formula  theory  remark  result
F-43m NiMnSb(111) on R-3m TlBiS2(0001)  r2SCAN+rVV10  this method failed a lab check: work of separation  work of separation W$_{sep}$ 1.56 J/m²
Cd(0001) deposited on NiGe(210) (MnP structure)  r2SCAN+rVV10  -  work of separation W$_{sep}$ 1.60 J/m²; work of adhesion (limited to the metal's work of cohesion) 0.92 J/m²; contact angle 0 °; interfacial distance 1.87 Å
W(110) on PbF2(110) (fluorite structure)  r2SCAN+rVV10  this method failed a lab check: a work of adhesion's change between two substrates  work of separation W$_{sep}$ 1.34 J/m²; work of adhesion (limited to the metal's work of cohesion) 1.34 J/m²; contact angle 131 °
P-4m2 Ga2AsP(100) [zincblende (110)] on P-3m1 Er2O2Se(01-11)  r2SCAN+rVV10  -  work of separation W$_{sep}$ 0.78 J/m²; shortest interfacial contact distance 2.03 Å; interface dipole Δ 1.00 eV